Calculated properties

compound & symmetry & case & theory & result \\
\hline
Ba2SiSe3S & P2_1 & - & HSE06 & average Se nearest-neighbor distance 2.269 Å; average S nearest-neighbor distance 2.104 Å \\
Cd2ZnSeTe2 & P3m1 & - & HISS & computed largest energy gap near the Fermi level 1.280 eV; computed HOMO-LUMO gap 1.280 eV \\
Ta3Nb4CN6 & I4mm & O atom occupying a N lattice site (ON) (site 3 of 6), doped with 8.33% oxygen & HSE12 & N(E) within ~0.4 eV of EF 0.276 states/eV per atom \\
Sc6Ag5Bi & C2/m & Lu substituting for Sc (next to 6 Ag, 2 Bi and 6 Sc), 1 in 12 & HSE06 & N(E) within ~0.4 eV of EF 0.562 states/eV per atom \\